Computed values

r2SCAN predicts that Os1 Si3 Th2 (Fmmm) has a calculated band gap of 0.0 eV.
HSE06 gives Ca4TiSn3O12 (P-1) a calculated band gap of 5.0 eV.